Compound	Symmetry	Functional	Result
tetragonal CaPbSn2O6	#99	PBEsol	theoretical density 7.134 g/cm^3; ⟨d_NN⟩ 2.120 Å; a-axis length 4.047 Å; unit cell dimension c 8.255 Å; average of the 5 shortest interatomic distances from the Sn site 2.032 Å
ScBiTi2O6	P4/mmm	PBEsol	theoretical density 6.404 g/cm^3; ⟨d_NN⟩ 2.085 Å; a-axis length 5.488 Å; unit cell dimension c 3.837 Å; average of the 6 shortest interatomic distances from the Ti site 1.935 Å